DFT results

| Compound | Space group | System | Functional | Net spin on the atom (in its Voronoi cell) [electrons] |
|---|---|---|---|---|
| β-trisilicon tetranitride | P6<sub>3</sub>/m | vacancy-Ge pair (VN–GeSi), charge -2, spin 1/2, on the N site with 3 Si at a mean 1.74 Å, about Cs symmetry, nucleus: Si with 3 N at 1.75 to 1.80 Å and 1 Ge at 2.43 Å, 2.43 Å from the atom with the most spin, mean of 2 alike | PBEsol on HSE06 geometries | 0.114 |